1. wurtzite ZnO in P63mc, Cr on Zn's site, charge +2, 2 unpaired electrons: HSE06 d(Cr–O) for the 4 closest O atoms 1.79 angstrom, spring constant along the Cr–O axis for each of the 4 nearest O atoms 15.0 eV/Å²